Crystal; Space group; Case; Method; Remark; E_f [eV]
tetragonal Hf2GeAs3; P-4m2; neutral missing As atom (5-fold site), 24-atom supercell, referenced to the pure elements; vdW-DF3-opt1; doubtful: it includes the strain energy of another functional's geometry; 2.62
tetragonal TiIr2In; P4/mmm; neutral antisite Ti on the Ir sublattice, 32-atom supercell, referenced to the pure elements; SOGGA11; doubtful: it includes the strain energy of another functional's geometry; 1.01
orthorhombic ordered InP0.2As0.2Sb0.6; Imm2; neutral missing In atom (site 4 of 5), 30-atom supercell, referenced to the pure elements; SG4; doubtful: it includes the strain energy of another functional's geometry; 2.71
triclinic In5AlP3As3; P1; neutral missing In atom (site 3 of 5), 24-atom supercell, referenced to the pure elements; TM; doubtful: it includes the strain energy of another functional's geometry; 3.67
trigonal ordered Sn0.375Ge0.25Si0.375; P3m1; neutral missing Si atom (site 3 of 3), 32-atom supercell, referenced to the pure elements; PET-OMat-S (machine-learned potential); -; -0.49
zinc-blende GaSb; F-43m; neutral Ar interstitial, 32-atom cell, Sb-rich; revTPSS; doubtful: it includes the strain energy of another functional's geometry; 3.04
monoclinic Ga6N5As; Cm; neutral missing Ga atom (site 5 of 6), 24-atom supercell, referenced to the pure elements; r²SCAN+SOC; doubtful: it includes the strain energy of another functional's geometry; 2.81
Sr3ScTa2O9; P-3m1; neutral Sr vacancy (site 2 of 2), 30-atom cell, from the pure elements; GGA-PBEsol; -; 2.01
hexagonal Zr4GaSnN2; P-6m2; neutral Zr self-interstitial, 32-atom supercell, referenced to the pure elements; GGA-PBEsol; doubtful; 1.66
orthorhombic Au2AgIn2; Pmmn; neutral In self-interstitial, 30-atom supercell, referenced to the pure elements; BEEF-vdW; doubtful: it includes the strain energy of another functional's geometry; 1.16
CaSc4Se5; C2/m; neutral Se vacancy (next to 6 Sc), 30-atom cell, from the pure elements; DFT-LDA; doubtful: it includes the strain energy of another functional's geometry; 4.39
trigonal ZrTi4NbN6; P3m1; neutral missing N atom (site 3 of 6), 48-atom supercell, referenced to the pure elements; GGA-PBEsol; doubtful: the cells may differ in a second way, such as a distortion that only some of them made, so their differences needn't come from the stated change; 2.99
tetragonal Ta2Pt9Ag; P4/mmm; neutral missing Ta atom, 24-atom supercell, referenced to the pure elements; MACE-MPA-0 (machine-learned potential); -; 3.11
ZrPtSe2Te2; P3m1; neutral Zr vacancy (next to 3 Se and 3 Te), 36-atom cell, from the pure elements; optB88-vdW; doubtful: it includes the strain energy of another functional's geometry; 4.91
cubic Sc6In2N; Fm-3m; neutral In self-interstitial, 36-atom supercell, referenced to the pure elements; optB88-vdW; doubtful: it includes the strain energy of another functional's geometry; 3.09
Ti3ZnN; P63/mmc; neutral N-on-Zn antisite, 30-atom cell, from the pure elements; HSE06 hybrid DFT; doubtful: it includes the strain energy of another functional's geometry; 0.80
cubic TiPdNi4; F-43m; neutral antisite Ti on the Pd sublattice, 24-atom supercell, referenced to the pure elements; r²SCAN+rVV10; -; -0.91
tetragonal BaZn2Ga6; P4/mmm; neutral missing Ga atom (10-fold site), 36-atom supercell, referenced to the pure elements; GGA-PBEsol; -; -0.04
monoclinic Ga4Al3As7; C2; neutral missing Al atom (site 1 of 2), 28-atom supercell, referenced to the pure elements; MACE-MPA-0+D3(BJ) (machine-learned potential); -; 3.00
monoclinic CaSc2Cu9; C2/m; neutral antisite Sc on the Cu sublattice (site 3 of 3), 36-atom supercell, referenced to the pure elements; HSE06 hybrid DFT; doubtful: it includes the strain energy of another functional's geometry; 0.70
cubic TiV2Ir; F-43m; neutral antisite Ti on the vanadium sublattice (next to 4 Ir and 4 V), 32-atom supercell, referenced to the pure elements; MACE-MPA-0 (machine-learned potential); -; -0.34
trigonal Pt2BiTe3; P-3m1; neutral antisite Te on the Bi sublattice, 36-atom supercell, referenced to the pure elements; r2SCAN meta-GGA; -; -0.35
Ni4AuGa3; P4/mmm; neutral Ni-on-Ga antisite (site 2 of 3), 32-atom cell, from the pure elements; GGA-PBEsol; -; 1.06
ferroelectric RbH2PO4; Fdd2; neutral Rb vacancy, 32-atom cell, from the pure elements; r2SCAN meta-GGA; -; 5.90